DFT results

r2SCAN meta-GGA gives Co4Pt (No. 74) a sizes of spin moments (with spin-orbit coupling, Co) of 2.04 μB, a sizes of spin moments (with spin-orbit coupling, Pt) of 0.34 μB and a net spin moment (with spin-orbit coupling) of 7.95 μB per formula unit.